Simulation summary

A surface Ta atom (bonded to 3 N, and to O of the adsorbate; level with the adsorbate-free surface's top heavy atom; one of 2 alike) beside reacted HCOOH (split into CH2O (on Ta) and O (on Ta)) on bare θ-TaN(0001), ending in Ta (surface coverage 1.12 nm⁻²) was studied in RPBE ΔSCF on r²SCAN+rVV10 geometries (remark: its lab check passed, but had no case like this; the surface is metastable, as it has a lower form; other products may be lower), where its binding energy offset of the tantalum 4f7/2 photoemission peak from the substrate's own peak equals -0.45 eV.
Within HSE06 ΔSCF on r²SCAN+rVV10 geometries, a Ta atom (in a molecule with no bond to the surface; bonded to 5 N) of intact adsorbed Ta(NMe2)5 on Si(100)-(2×1):H with H–Si–Si–H dimers (surface coverage 0.85 nm⁻²) (remark: not checked against measurements; less sure for a transition metal in a compound) is found to have a core-level shift ΔE_B of Ta 4f7/2 referenced to Ta bonded to 5 N in isolated PDMAT molecules of -0.72 eV.